r²SCAN run on K6O2S [P-31m, trigonal], at 6 GPa finished: wavenumber of the lowest-lying optical phonon at the Brillouin zone centre (negative if imaginary) = -122.1 1/cm